First-principles data

According to rev-vdW-DF2//r2SCAN+rVV10, the reaction Mg(C5H5)2(g) + H* → MgC5H5* + C5H6(g) (exchange with a surface group; the molecule's C atom bonds to the surface group's H atom, and the rest of the molecule stays on the surface) at a surface N adatom on H-terminated AlN(0001)-(2×2) with N adatoms (surface cell area 1.00 nm²) (remark: not checked against measurements; a higher saddle may lie on the way; the saddle covers only a later part of the step; the saddle covers only part of the step) has a reverse barrier (from the adsorbed products) of 0.59 eV.